First-principles data

| Formula | Case | Method | Remark | d_F-Y (new bond, product) [Å] | d_Mo-O (new bond, product) [Å] |
|---|---|---|---|---|---|
| bare (111) facet of bixbyite-structured Y2O3 | ligand transfer O* + MoF6 → O-MoF5* + F*, which hands F to a top Y atom (originally bonded to 5 O), 1.94 nm² surface cell | r2SCAN+rVV10 | its electronic state is in doubt | 2.25 | 1.74 |